tetragonal TaCuAg2Te4 (P-42m), temperature: 600, bands: hse06, carriers: holes, doping: 19 / AMSET without the carriers' screening of phonons (r²SCAN's bands fitted to HSE06's, with spin-orbit coupling) / Seebeck coefficient with 10¹⁹ holes per cm³ at 600 K by AMSET 399 μV/K / peak power factor with holes at 600 K by AMSET 22.5 μW/(cm K²) / peak power factor with holes at 600 K by AMSET along the best axis 24.4 μW/(cm K²) / ratio of the best axis's peak power factor with holes at 600 K by AMSET to the worst axis's at that doping 1.3 / peak figure of merit with holes at 600 K for an assumed lattice 0.83